Simulation summary

## PdTa8, film with its surfaces parallel to the (100) planes, about 10 Å thick, with vanadium in place of the outermost tantalum
HSE06 results
calculated bandgap: 0.0 eV

## Ni2AgCu5 [Pmm2], (110) surface, 8.3 Å film
GAM results
calculated bandgap: 0.0 eV

## Co6HfZn5, film with its surfaces parallel to the (010) planes, ~12 Å slab cut parallel to {110} of the cubic parent structure, with In occupying the outermost Zn sites
HISS results
calculated bandgap: 0.0 eV

## CoFeNi3 [#107], (100)-oriented surface, slab thickness = 6.1 Å
r²SCAN results
calculated bandgap: 0.0 eV

## mixed-valence perovskite AuBr3Cs
B3LYP results
calculated bandgap: 1.4 eV
expt.: optical gap 1.6 eV (distorted perovskite, optical reflectivity)

## V [Im-3m]
rev-vdW-DF2 results
calculated bandgap: 0.0 eV
expt.: band gap 0 eV (a metal, no gap)

## N4PSbU4 [#65]
HSE06 results
calculated bandgap: 0.0 eV

## ordered HfSe1.5Te0.5 [#6]
r2SCAN+rVV10 results
calculated bandgap: 0.2 eV

## IrRu4 [#166], (10-11)-oriented surface, slab thickness = 4.6 Å
LDA results
calculated bandgap: 0.0 eV

## K2NiO2 [#139], (110)-oriented surface, slab thickness = 8.3 Å
r2SCAN+rVV10 results
calculated bandgap: 1.8 eV

## C2Eu [#139], (100)-oriented surface, slab thickness = 3.8 Å
HISS results
remark: doubtful
calculated bandgap: 1.4 eV

## AgMgSn [#216], (110)-oriented surface, slab thickness = 9.1 Å
HSE06 results
calculated bandgap: 0.0 eV

## CNNb2Ta2 [#156], (11-20)-oriented surface, slab thickness = 9.3 Å
r²SCAN results
calculated bandgap: 0.0 eV

## AuCu8Ni2, film with its surfaces parallel to the (001) planes, ~11 Å thick, indexed on the ordered crystal's axes, outermost Cu replaced by Pt
r²SCAN results
calculated bandgap: 0.0 eV

## MoNiAs [P-62m], (10-10) surface, 20.6 Å film
r2SCAN+rVV10 results
calculated bandgap: 0.0 eV

## SrZnGa2Sn [Imm2], (100) surface, 6.7 Å film
HSE06 results
calculated bandgap: 0.0 eV

## GeNi5 [#12], (100)-oriented surface, slab thickness = 14.7 Å
HSE06 results
calculated bandgap: 0.0 eV

## AgAuScY [#216], (110)-oriented surface, slab thickness = 7.4 Å
HSE06 results
calculated bandgap: 0.0 eV

## Ca8Y [#139], (001)-oriented surface, slab thickness = 10.9 Å
HSE06 results
calculated bandgap: 0.0 eV

## Mg2NiSi [#194], (10-10)-oriented surface, slab thickness = 7.1 Å
HSE12s results
calculated bandgap: 0.0 eV

## Ba2GaSn6 [Fm-3m]
HSEsol results
calculated bandgap: 0.0 eV

## Mo3Si4Zr2 [#14]
OFR2 results
calculated bandgap: 0.0 eV

## Pd6AuIn8 [R-3]
r2SCAN+SOC results
calculated bandgap: 0.0 eV

## In2Te [#12]
rMS-RPBEl results
calculated bandgap: 0.0 eV